Computed values

With PBE+D3(BJ), we obtain for Zr2S2SeTe (Pm) a density of states N(E) averaged over approximately E_F ± 0.4 eV of 0.388 states/eV per atom. With rev-vdW-DF2, we obtain for Nb5N6 (P6_3/mcm) (remark: doubtful) a density of states N(E) averaged over approximately E_F ± 0.4 eV of 0.284 states/eV per atom. With vdW-DF-cx, we obtain for a free-standing 2D crystal of GaSBr a theoretical band gap of 1.37 eV. Calculations on PbSnI4 (C2/m) with r²SCAN+rVV10 yield a theoretical band gap of 2.24 eV.